First-principles data

V3MoO8 [C2/m, No. 12], +1.5% biaxial strain in the (001) plane / PBEsol / atomic volume 10 Å3/atom